Calculated properties

Q: What does DFT-LDA give for HgCsBrI₂(110) surface (space group P2₁/m) (10.2 Å thick film)?
A: The ionisation energy is 6.55 eV.

Task: estimate the DFT-LDA result for a sheet of Sn3Se2S4 (space group P-1) (2 layers).
Answer: ionisation energy 6.62 eV

Task: estimate the HSEsol result for AlInSe₂(001) surface (space group C2/c) (17.2 Å thick film).
Answer: ionisation energy 5.24 eV

Task: estimate the HSE result for Mg₆S₅Se(010) surface (space group C2/m) (11.1 Å thick film).
Answer: ionisation energy 5.67 eV

Q: What does HISS give for a (100) film of PtSnSe (about 9 Å thick, with Ge for the outermost Sn)?
A: The ionisation energy is 5.15 eV.

Q: What does vdW-DF give for monoclinic nickel tungstate(010) surface (16.9 Å thick film) (remark: not the ground state)?
A: The ionisation energy is 7.51 eV.

Task: estimate the r²SCAN+rVV10+SOC result for the (001) surface of BaTiO3 (space group P21/m) (6.3 Å film).
Answer: ionisation energy 5.40 eV

Q: What does TASK give for In₃P₂As(100) surface (space group Pmn2₁) (6.3 Å thick film)?
A: The ionisation energy is 5.29 eV.

Q: What does r²SCAN give for magnesium selenate(100) surface (space group I-4) (8.1 Å thick film)?
A: The ionisation energy is 9.15 eV.

Q: What does GGA-PBEsol give for a (010) thin film of Sn₂SrSe₃ (~11 Å thick, indexed on the ordered crystal's axes, outermost Se replaced by Te)?
A: The ionisation energy is 4.51 eV.

Task: estimate the AM05 result for Ge₄C(110) surface (space group C2/m) (14.4 Å thick film).
Answer: ionisation energy 4.27 eV

Task: estimate the HSE result for AlLiSi₂O₆(001) surface (space group C2/c) (4.9 Å thick film).
Answer: ionisation energy 7.35 eV

Task: estimate the rVV10 result for a sheet of ZrICl (space group C2/m) (1 layer).
Answer: ionisation energy 4.34 eV

Task: estimate the r²SCAN result for LiSb₃O₄Cl₂(110) surface (space group Amm2) (3.7 Å thick film).
Answer: ionisation energy 5.85 eV

Q: What does WC give for Ti₂ZrGeO₈(100) surface (space group Cmm2) (9.7 Å thick film)?
A: The ionisation energy is 7.38 eV.

Task: estimate the GGA-PBEsol result for PtSnS₂Te₂(010) surface (space group Imm2) (7.8 Å thick film).
Answer: ionisation energy 5.12 eV

Task: estimate the WC result for the (110) surface of antifluorite Li2S (space group Fm-3m) (4.0 Å film).
Answer: ionisation energy 5.19 eV

Task: estimate the GGA-PBEsol result for LaNaSe₂(11-20) surface (space group R-3m) (13.0 Å thick film).
Answer: ionisation energy 4.55 eV

Task: estimate the PBEsol+U result for TiGeO₄(110) surface (space group C2/m) (10.5 Å thick film).
Answer: ionisation energy 7.33 eV

Q: What does HSE give for In₂AgTe₃I(010) surface (space group Cm) (4.4 Å thick film)?
A: The ionisation energy is 5.42 eV.

Task: estimate the sX-LDA result for the (100) surface of monoclinic HfO2 (space group P21/c) (15.1 Å film).
Answer: ionisation energy 8.60 eV

Q: What does r²SCAN give for Au₂Ca₂AsSb(11-20) surface (space group P3m1) (4.5 Å thick film)?
A: The ionisation energy is 3.81 eV.

Task: estimate the mBEEF result for SrTe₂(100) surface (space group I4/mcm) (13.8 Å thick film).
Answer: ionisation energy 5.05 eV

Q: What does GGA-PBEsol give for InCuSrSe₃(010) surface (space group P2₁/m) (8.1 Å thick film)?
A: The ionisation energy is 5.00 eV.